DFT results

HSE06@PBE gives Ge₂As₂Te₅ (P3̄m1) (+1.5% uniaxial strain along [11-20]) (remark: doubtful: the k-points may have missed a band edge, or a crossing of bands) a computed electronic band gap of 0.50 eV.
r2SCAN0 predicts that MnSeO₄ (Cmcm) (spins ferromagnetic) has a largest on-site spin moment of 4.615 μB. Measurements on MnSeO4 (α, NiSO4 type, Cmcm) find an ordered moment of 4.76 μB (for Mn, 5 K, neutron diffraction).
PBE+D3(BJ) gives ordered AlSe₀.₅S₀.₅ (P6̄m2) (+0.75% biaxial strain in the (0001) plane) a total energy per atom referenced to zero strain of 0.943 meV atom⁻¹ and a mean in-plane stress σ_∥ (positive = tensile) of 0.912 GPa.
SevenNet-0 (machine-learned potential) gives FeCoPdIr (Pmmm) a lowest Γ-point phonon frequency excluding acoustic modes (imaginary reported as negative) of 79.65 1/cm.
PBEsol predicts that Ba₂SnTi₃O₉ (P4/mmm) has a computed min. direct gap of 1.524 eV.
PBEsol gives AuHgH₃ (Pm3̄m) a crystallographic density D_x of 11.89 g/cm³, an average nearest-neighbour interatomic distance of 2.071 angstrom, a lattice parameter a of 3.825 angstrom and a mean bond length between the Au site and its 12 nearest neighbours of 2.704 angstrom.
PET-OMAD-S (machine-learned potential) gives PtZnAl₄ (I422) a ΔH_f of -0.36 eV per atom.
PBE predicts that Cs₂YAgF₆ (Fm3̄m) (remark: without LO-TO splitting) has a highest-frequency Γ mode without LO–TO splitting of 464 1/cm.
PBE predicts that Ir₅Sn₇ (I4mm) has a lattice parameter a of 8.665 angstrom, a cell parameter along the c axis of 6.556 angstrom, a crystallographic density D_x of 12.09 g/cm³, an average nearest-neighbour interatomic distance of 2.674 angstrom, a distance from tin to the closest atom in its first coordination shell of 2.626 angstrom and a maximum first-shell bond length around tin of 3.278 angstrom.
PBE predicts that HfGeSi4N8 (I-4) (+0.5% uniaxial strain along [001]) has a computed min. direct gap of 2.600 eV.
EAM (force field) gives TiTaAl2 (P3m1) (+2.4% biaxial strain in the (0001) plane) (remark: doubtful: it relaxed to a cell whose proportions differ from the given one's by over 8%) a total energy per atom referenced to zero strain of 9.604 meV atom⁻¹ and a mean in-plane stress σ_∥ (positive = tensile) of 3.308 GPa.
PET-MAD-S 1.6 (machine-learned potential) predicts that α2-Ti₃Al (+1.2% shear strain between [0001] and [1-100]) has a lowest Γ-point phonon frequency excluding acoustic modes (imaginary reported as negative) of 138.5 1/cm.
LDA gives Zr₂Al₃C₄ (P6₃/mmc) (remark: doubtful: it includes the strain energy of another functional's geometry) a ΔH_f of -0.54 eV per atom.
PBE gives Mg₃Zn₃S₅Se (P3m1) (-2.25% uniaxial strain along [11-20], other dimensions held) an average electron effective mass of 0.20 m₀.
PET-OMAD-S (machine-learned potential) gives a sheet of SnSb₂Se₂Te₂ (+3.2% uniaxial strain along a shortest lattice vector, other dimensions held) a total energy per atom referenced to zero strain of 3.593 meV atom⁻¹ and a 2D uniaxial stress σ (positive in tension) of 1.619 N/m.
PBEsol gives MnZnSSe (Cm) a net magnetization of 0.00 μ_B/atom.